Calculated properties

* hydrogen transfer to the surface (SiHCl3* → SiCl3* + H*) on Si-terminated C54-TiSi2(111) with an initial F adatom density of 13.2 nm⁻², supercell area of 1.36 nm²: r2SCAN+rVV10//rev-vdW-DF2 (remark: the same calculation in rev-vdW-DF2 missed its lab check on clean surfaces' barriers; the barrier may be too high, as the path starts above the reactants' lowest state; the surface itself rearranges; counts from the reactant's rearranged layer; the top may be too high, as its layer is in a higher form than the reactant's; the search may have missed a lower arrangement of the layer; may include a further rebuilding of the surface; the layer is metastable; the clean surface's value is doubtful) change in apparent activation energy relative to the clean surface, both measured from the gas phase 2.36 eV
* amorphous In-Ga-O with In:Ga = 2:1, O atom (of a hydroxyl; neighbours In at 2.18 Å (which has 6 O), Ga at 2.24 Å (6 O), In at 2.25 Å (6 O); H at 0.979 Å; 0.98 Å from the defect) at interstitial H (charge +1; as a hydroxyl; nearest metals Ga at 2.6 Å, In at 2.7 Å, In at 2.8 Å, In at 2.8 Å and Ga at 3.1 Å): r2SCAN ΔSCF (remark: a learned potential made the glass; without the cell's charged background, about 0.2 eV higher per unit of positive charge) XPS chemical shift ΔE_b of the O 1s level relative to its mean in the defect-free film 1.82 eV
* one Re atom on free-standing monolayer 1H-WS2 with two neighbouring S vacancies in the upper face: rev-vdW-DF2 on r2SCAN+rVV10 geometries (remark: not checked against measurements; from below, a trap on the path costs more to leave; assumes that the spin changes freely) energy barrier for penetration through the sheet from above, measured from the landing site 3.41 eV, through-sheet diffusion barrier from below, starting at the landing site 2.39 eV
* Cu(vtms) adsorbed on Al/Cu-terminated θ-CuAl2(101), vtms: vinyltrimethylsilane, SiC5H12: rev-vdW-DF2 Bader charge on the adsorbate (net) -1.64 e, ΔΦ upon adsorption (1 adsorbate per 1.41 nm²) -0.30 eV, top harmonic vibrational frequency of the adsorbed species 3013 cm⁻¹
* intermediate of the gas-phase ligand exchange NbH3Cp2 + Al(CH3)3 → NbH3(CH3)Cp + Al(CH3)2Cp, total spin 0, having both the existing and the new bonds: PW6B95-D3(BJ)//ωB97X-D3(BJ) (remark: not checked against measurements) relative enthalpy ΔH at 298 K (isolated reactants taken as zero) 101.6 kJ/mol
* NH3-assisted hydrolysis of the Si–H bond in SiF3-H in aqueous solution, 3 additional explicit water molecules, 1 M etchant, associative mechanism: ωB97M-V/SMD//B3LYP-D4 (remark: this method missed its lab check) electronic part (gas phase) of the Gibbs activation barrier at 25 °C 161.0 kJ/mol, implicit solvation contribution to the free energy barrier at 25 °C -62.2 kJ/mol, zero-point energy contribution to the Gibbs free energy of activation at 25 °C -11.8 kJ/mol, finite-temperature enthalpy correction to the Gibbs free energy barrier (without ZPVE) at 25 °C -4.9 kJ/mol, entropy correction (-TΔS) to the Gibbs activation energy at 25 °C 10.2 kJ/mol
* bare Ir(111), ordered monolayer of the phosphonic acid C12H24F3O3P (R-PO(OH)2 → RPO3H* + ½ H2, R = 12,12,12-trifluorododecyl), 4.49 molecules per nm², 2 per cell: rev-vdW-DF2 (remark: not checked against measurements; a thicker slab probably binds a little more strongly) per-molecule reaction energy ΔE_r (from the uncoated surface and gaseous reactant, ΔE_r < 0 favorable) -2.24 eV, area-normalised energy of reaction between the uncoated substrate and the vapour (negative when exothermic) -10.0 eV/nm²
* bare β-Ga2O3(010) slab, etch step CH2F2(g) → CH2F (on 1 O) + F (on 2 Ga), with the surface's O-Ga formed (CH2F2 breaking its C-F bond), cell area 1.37 nm²: r2SCAN+rVV10 (remark: the surface is metastable, as it has a lower form) ZPE correction to E_a (adsorbed state → TS) -0.03 eV, ZPE correction to the transition-state energy relative to the separated reactants 0.02 eV, ZPE correction to the reactant adsorption energy 0.05 eV, zero-point energy correction to the reaction energy relative to the separated reactants 0.05 eV
* ZrO2:(Si,Ce) in the polar Pca2₁ phase, on 3.12% and 3.12% of cation sites respectively, cell and ions relaxed to zero stress, single Zr30SiCeO64 SQS cell, single-domain state, 1 along the long axis, 3 along P measured from the fluorite phase: DFT-PBEsol (remark: not checked against measurements) effective piezoelectric coefficient d33,f of a clamped film along c -4.78 pm/V
* zinc(II) oxide, Cu_Zn-H_i complex, total spin moment of 1 μB in the +1 charge state and 0 μB in the 0 charge state: DFT (r2SCAN) (remark: this method missed its lab check) charge-state transition level (0/1+) referenced to the VBM 0.79 eV, charge-state transition level (0/1+) under the CBM 0.47 eV
* tetragonal HfO2:La,P (P42/nmc, 3.12% La and 3.12% P relative to all cations), zero stress, one Hf30LaPO64 special quasirandom structure (SQS): r2SCAN+rVV10 (remark: not checked against measurements; the tetragonal cell is distorted, and is tetragonal only on average) computed electronic band gap (counting any defect levels) 5.10 eV
* alpha-aluminum oxide (R-3c), Si_Al-H_i complex, total magnetization (μB): 1 for q = -1, 0 for q = -2, metastable minimum for q = -2: DD-r2SCAN (remark: such values missed their lab check) photoluminescence linewidth at 0 K for recombination of a valence-band hole with the defect in charge state -2 0.85 eV